PET-OMAD-S (machine-learned potential) run on ZnTiN2 (Pna21) finished: volume = 11.8 Å³ per atom
GFN1-xTB (tight binding) run on Ga4AlP3As2 (F222) finished: volume = 22.7 Å³ per atom
DFT (PBEsol) run on Mn2FePdNi2 (P4mm) finished: volume = 12.3 Å³ per atom
EAM (force field) run on intermetallic Co6Pt2Ni (C2/m) finished: volume = 11.7 Å³ per atom
r2SCAN meta-GGA run on Ga4P2SbAs (Pm) finished: volume = 22.8 Å³ per atom
HSE12s run on ZrTi3Ta6Si8 (zirconium titanium tantalum silicide) (P1) finished: volume = 15.7 Å³ per atom
PET-OMAD-S (machine-learned potential) run on Ga2AlP3 (gallium aluminum phosphide) (I-4m2) finished: volume = 20.2 Å³ per atom
r2SCAN meta-GGA run on Ba2SrV3O9 (P-3m1) finished: volume = 11.9 Å³ per atom
r2SCAN meta-GGA run on Mg3IrCu (Cmcm) finished: volume = 16.2 Å³ per atom
DFT (PBEsol) run on MgAl2Se2Te2 (C2) finished: volume = 28.4 Å³ per atom
r2SCAN meta-GGA run on Ta3GaN (tantalum gallium nitride) (Cmcm) finished: volume = 14.3 Å³ per atom
PET-OMat-S (machine-learned potential) run on Cu2InAlS2Se2 (C2) finished: volume = 21.8 Å³ per atom
PET-OMat-S (machine-learned potential) run on intermetallic MgPt2Al (P4/mmm) finished: volume = 15.3 Å³ per atom
r²SCAN+D3(BJ)-ATM run on BeZn3S2Se2 (R3m) finished: volume = 19.5 Å³ per atom
PET-OMat-S (machine-learned potential) run on intermetallic MgScGa (Pnma) finished: volume = 20.3 Å³ per atom
DFT (PBEsol) run on intermetallic CuSnBi (F-43m) finished: volume = 23.7 Å³ per atom